PBEsol on HSE06 geometries gives an O vacancy with 2 N in place of 2 O beside it (charge +6; 1.3 Å into the amorphous InGaZn4O7 from the interface; nearest its centre are N at 1.5 Å, N at 1.9 Å and O at 1.9 Å) in a stack of a-HfO<sub>2</sub> on a-InGaZn<sub>4</sub>O<sub>7</sub> (remark: atoms' shifts narrowly missed their lab check; one small model of the interface; includes a wider rearrangement of the stack; an unsure alignment; atoms move off their sites; the defect has rebonded away from its first site) a defect-induced ΔE<sub>B</sub>(Zn 2p) (initial state, one atom 2.9 Å from the defect center, lower of 2 distinct values there) of 0.10 eV, a defect-induced ΔE<sub>B</sub>(Zn 2p) (initial state, one atom 2.9 Å from the defect center, higher of 2 distinct values there) of 0.44 eV, a defect-induced initial-state O 1s core-level shift for one atom 3.0 Å from the defect center of 0.98 eV, a defect-induced initial-state O 1s core-level shift for one atom 3.1 Å from the defect center of 0.08 eV, a defect-induced initial-state O 1s core-level shift for one atom 3.2 Å from the defect center of 1.31 eV and a defect-induced Zn 2p XPS binding energy shift in the initial-state approximation, averaged over 2 atoms located 3.5 Å from the center of the defect of 0.29 eV.
PBEsol on HSE06 geometries gives an O vacancy (charge 0; 2.2 Å into the amorphous InGaZn4O7 from the interface; nearest its centre are Zn at 1.7 Å, Zn at 1.8 Å and Zn at 1.8 Å) in a stack of amorphous Al2O3 on amorphous InGaZn4O7 (remark: atoms' shifts narrowly missed their lab check; one small model of the interface) a defect-induced initial-state Zn 2p core-level shift for one atom 1.7 Å from the defect center of 0.76 eV, a defect-induced ΔE<sub>B</sub>(Zn 2p) (initial state, one atom 1.8 Å from the defect center, lower of 2 distinct values there) of 0.68 eV, a defect-induced ΔE<sub>B</sub>(Zn 2p) (initial state, one atom 1.8 Å from the defect center, higher of 2 distinct values there) of 0.83 eV, a defect-induced initial-state Zn 2p core-level shift for one atom 1.9 Å from the defect center of 0.84 eV, a defect-induced initial-state O 1s core-level shift for one atom 2.7 Å from the defect center of 0.15 eV and a defect-induced initial-state O 1s core-level shift for one atom 2.8 Å from the defect center of 0.13 eV.